According to r2SCAN+rVV10 with HSE06 band edges, a PtSeS/GaSe van der Waals heterostructure (remark: this method failed a lab check: barrier for holes) has a valence band lineup (GaSe measured from PtSeS) of 0.305 eV.
At the r2SCAN+rVV10 with HSE06 band edges level, WSi2N4 on ZrNCl (remark: this method failed a lab check: barrier for holes) shows a valence band lineup (ZrNCl measured from WSi2N4) of -1.77 eV.
According to r2SCAN+rVV10 with HSE06 band edges, a HfNI/MoTeSe van der Waals heterostructure (remark: this method failed a lab check: barrier for holes) has a valence band lineup (MoTeSe measured from HfNI) of -0.497 eV.
According to r2SCAN+rVV10 with HSE06 band edges, a MoSTe/Bi2Se3 van der Waals heterostructure (remark: unreliable, as it has next to no gap; this method failed a lab check: barrier for holes) has a valence band lineup (Bi2Se3 measured from MoSTe) of -1.20 eV.
According to r2SCAN+rVV10 with HSE06 band edges, WTeS on PtTe2 (remark: this method failed a lab check: barrier for holes) has a valence band lineup (PtTe2 measured from WTeS) of 1.35 eV.
According to r2SCAN+rVV10 with HSE06 band edges, a LaOCl/ZrSeS van der Waals heterostructure (remark: this method failed a lab check: barrier for holes) has a valence band lineup (ZrSeS measured from LaOCl) of 1.78 eV.
At the r2SCAN+rVV10 with HSE06 band edges level, BiITe on Cu2WS4 (remark: this method failed a lab check: barrier for holes) shows a valence band lineup (Cu2WS4 measured from BiITe) of -0.529 eV.
According to r2SCAN+rVV10 with HSE06 band edges, ZrNI on GaS (remark: this method failed a lab check: barrier for holes) has a valence band lineup (GaS measured from ZrNI) of -1.44 eV.
According to r2SCAN+rVV10 with HSE06 band edges, a CaFI/SnSe2 van der Waals heterostructure (remark: this method failed a lab check: barrier for holes) has a valence band lineup (SnSe2 measured from CaFI) of 0.545 eV.
At the r2SCAN+rVV10 with HSE06 band edges level, a Bi2Te3/PtSTe van der Waals heterostructure (remark: unreliable, as it has next to no gap; this method failed a lab check: barrier for holes) shows a valence band lineup (PtSTe measured from Bi2Te3) of 0.565 eV.
According to r2SCAN+rVV10 with HSE06 band edges, a W0.5Mo0.5S2/ZrSe2 van der Waals heterostructure (remark: this method failed a lab check: barrier for holes) has a valence band lineup (ZrSe2 measured from W0.5Mo0.5S2) of 0.0803 eV.
At the r2SCAN+rVV10 with HSE06 band edges level, a PtTe2/MoSeTe van der Waals heterostructure (remark: this method failed a lab check: barrier for holes) shows a valence band lineup (MoSeTe measured from PtTe2) of -0.534 eV.